- monoclinic zinc germanium nitride (No. 14): r2SCAN mean Bader charge on zinc atoms 1.15 e, mean Bader charge on germanium atoms 2.06 e, mean Bader charge on nitrogen atoms -1.60 e
- rhombohedral NaBa3NbS6 (No. 167): r²SCAN+rVV10 mean Bader charge on sodium atoms 0.86 e, mean Bader charge on barium atoms 1.49 e, mean Bader charge on niobium atoms 2.12 e, mean Bader charge on sulfur atoms -1.24 e
- Pd8Si2Sb (C2/m): r2SCAN mean Bader charge on palladium atoms -0.30 e, mean Bader charge on silicon atoms 0.93 e, mean Bader charge on antimony atoms 0.55 e
- V2Te3Se (Pm): r²SCAN+rVV10 mean Bader charge on vanadium atoms 1.19 e, mean Bader charge on tellurium atoms -0.51 e, mean Bader charge on selenium atoms -0.84 e